Calculated properties

Crystal	Case	Functional	Remark	Average in-plane stress σ2D (+ tensile, − compressive) [N/m]
GeSSe	nanosheet, in-plane strain: -1.5%, biaxial	PW91	-	-1.649
plumbous oxide	nanosheet, in-plane strain: +1%, biaxial	LDA	doubtful	0.616
HfSeTe	nanosheet, in-plane strain: +3%, biaxial	r2SCAN	-	2.135
WMoO6	sheet, +3% biaxial strain in its plane	PBE	-	8.002
Sn4Se3STe4	nanosheet, in-plane strain: +2%, biaxial	PBE	-	1.099
TiZrSe2Te2	nanosheet, in-plane strain: +3%, biaxial	PBE	-	1.837
SnCuO2	nanosheet, in-plane strain: +2.4%, biaxial	RPBE	doubtful	2.038
arsenic	nanosheet, in-plane strain: -1%, biaxial	PBE+D3	-	-0.739
cadmium difluoride	nanosheet, in-plane strain: +1%, biaxial	r2SCAN	-	0.605